First-principles data

[r2SCAN+rVV10] ε-SnAg3 (Pmmn, No. 59): D(E) averaged from about 0.2 eV below to about 0.2 eV above E_F = 0.256 states/eV per atom
[PW91] NbTiSi2 (Immm, No. 71), (100)-oriented surface, 7.1 Å film: D(E) averaged from about 0.2 eV below to about 0.2 eV above E_F = 0.694 states/eV per atom